Simulation summary

- hexagonal InGaO3 (P63/mmc), Si on Ga's site: hybrid DFT (HSE06) E(1+/0) - E_VBM 3.25 eV, E_CBM - E(1+/0) 0.02 eV